DFT results

r²SCAN with spin–orbit coupling gives tetragonal ordered Mg2Ge0.5Si0.5 (P4/mmm, no. 123) (remark: The undoped crystal's own electrons and holes change the coefficient by 10 μV/K or more up to 10¹⁹ per cm³ at 600 K and up to 10²⁰ at 900 K, and the second set's often at heavier doping and lower temperature too. Those values hang on the gap, and on giving electrons and holes the same relaxation time. r2SCAN usually makes a gap too narrow. HSE06 gives these bands a gap of 0.39 eV) an intrinsic carrier density at 300 K of 3.3e+16 cm⁻³, an intrinsic carrier density at 600 K of 2e+18 cm⁻³ and an intrinsic carrier density at 900 K of 1.1e+19 cm⁻³. r²SCAN with spin–orbit coupling predicts that tetragonal ordered PtCd0.5Zn0.5 (P4/mmm, no. 123) (remark: The undoped crystal's own electrons and holes change the coefficient by 10 μV/K or more up to 10²¹ per cm³ at 300 K, up to 10²¹ at 600 K and up to 10²¹ at 900 K, and the second set's often at heavier doping and lower temperature too. Those values hang on the overlap, and on giving electrons and holes the same relaxation time) has an intrinsic carrier density at 300 K of 9.1e+21 cm⁻³, an intrinsic carrier density at 600 K of 9.1e+21 cm⁻³ and an intrinsic carrier density at 900 K of 9.2e+21 cm⁻³. HSE06 with spin–orbit coupling gives monoclinic ClRhTe (C2/m, no. 12) an intrinsic carrier density at 900 K of 1.7e+16 cm⁻³. r²SCAN with spin–orbit coupling predicts that orthorhombic GeSSe (Pmm2, no. 25) (remark: The undoped crystal's own electrons and holes change the coefficient by 10 μV/K or more up to 10¹⁸ per cm³ at 300 K, up to 10¹⁹ at 600 K and up to 10²⁰ at 900 K, and the second set's often at heavier doping and lower temperature too. Those values, of which some even have their sign reversed, hang on the gap, and on giving electrons and holes the same relaxation time. r2SCAN usually makes a gap too narrow. HSE06 gives these bands a gap of 0.92 eV) has an intrinsic carrier density at 300 K of 5.2e+16 cm⁻³, an intrinsic carrier density at 600 K of 2.9e+18 cm⁻³ and an intrinsic carrier density at 900 K of 1.6e+19 cm⁻³. HSE06 with spin–orbit coupling gives orthorhombic Ag2S2SnTe (Imm2, no. 44) an intrinsic carrier density at 600 K of 1.9e+15 cm⁻³ and an intrinsic carrier density at 900 K of 8.7e+16 cm⁻³. HSE06 with spin–orbit coupling predicts that monoclinic Ba6BiP3 (P21/m, no. 11) has an intrinsic carrier density at 600 K of 4e+16 cm⁻³ and an intrinsic carrier density at 900 K of 1.2e+18 cm⁻³. r²SCAN with spin–orbit coupling gives Ag2SnSe3 (Imm2) (remark: The undoped crystal's own electrons and holes change the coefficient by 10 μV/K or more up to 10²⁰ per cm³ at 300 K, up to 10²⁰ at 600 K and up to 10²⁰ at 900 K, and the second set's often at heavier doping and lower temperature too. Those values, of which some even have their sign reversed, hang on the overlap, and on giving electrons and holes the same relaxation time. r2SCAN can close a real gap) an intrinsic carrier density at 300 K of 1.5e+19 cm⁻³, an intrinsic carrier density at 600 K of 3.9e+19 cm⁻³ and an intrinsic carrier density at 900 K of 8.2e+19 cm⁻³. r²SCAN with spin–orbit coupling gives triclinic AlCu2InSSe3 (P1, no. 1) (remark: The undoped crystal's own electrons and holes change the coefficient by 10 μV/K or more up to 10¹⁹ per cm³ at 900 K, and the second set's often at heavier doping and lower temperature too. Those values hang on the gap, and on giving electrons and holes the same relaxation time. r2SCAN usually makes a gap too narrow. HSE06 gives these bands a gap of 1.55 eV) an intrinsic carrier density at 600 K of 1.4e+16 cm⁻³ and an intrinsic carrier density at 900 K of 4e+17 cm⁻³.